DFT results

methylated amorphous SiO2 (a model of SiOCH), with 2.8 Si-CH3 and 1.4 OH per nm², reaction [C8H17O3P]H* + RuO4 → [C8H17O3P]ORuO2(OH)* at a full inhibitor layer of octylphosphonic acid (bound by OctPO3H2 + OH* → PC8H18O3* + H2O; 0.7 per nm²), 1.45 nm² cell / ωB97M-V//r2SCAN+rVV10 (remark: not checked against measurements; its electronic state is in doubt; one patch of a glass that a learned potential made; the slab may have a lower form) / energy of the transition state with respect to the separated reactants: 0.69 eV / surface reaction barrier starting from the adsorbed state: 1.18 eV